First-principles data

formula  symmetry  system  theory  remark  result
YAuAgAl  F-43m  in the YAuAgIn lattice  r²SCAN  -  DOS near E$_{F}$ (about ±0.2 eV) 0.385 states/eV per atom; avg. Fermi velocity v$_{F}$ 7.167 10⁵ m/s; ħω_p (directional average) 5.112 eV; direction-averaged ρλ 14.64 10⁻¹⁶ Ω m²
TiW  Cmmm  -  rSCAN  -  DOS near E$_{F}$ (about ±0.2 eV) 1.332 states/eV per atom; avg. Fermi velocity v$_{F}$ 4.192 10⁵ m/s
Zr$_{2}$GaBi$_{3}$  P-4m2  -  AM05  -  DOS near E$_{F}$ (about ±0.2 eV) 0.460 states/eV per atom
Zr$_{2}$InN  R3m  -  mBEEF  -  DOS near E$_{F}$ (about ±0.2 eV) 0.422 states/eV per atom; avg. Fermi velocity v$_{F}$ 4.142 10⁵ m/s
Ti$_{2}$NiAu  P4mm  (100) plane strained biaxially by +2.4%, remaining dimensions unchanged  SCAN  -  DOS near E$_{F}$ (about ±0.2 eV) 0.770 states/eV per atom; avg. Fermi velocity v$_{F}$ 2.833 10⁵ m/s
NbAuAl$_{2}$  P4/mmm  in the NbRhAl$_{2}$ lattice  MS0  -  DOS near E$_{F}$ (about ±0.2 eV) 0.303 states/eV per atom; avg. Fermi velocity v$_{F}$ 6.471 10⁵ m/s
Hg$_{7}$Cu  Fmmm  in the Ag$_{7}$Cu lattice  SCAN+rVV10  doubtful  DOS near E$_{F}$ (about ±0.2 eV) 0.336 states/eV per atom
V2W2CN  I-4m2  -  DFT-LDA  -  DOS near E$_{F}$ (about ±0.2 eV) 0.476 states/eV per atom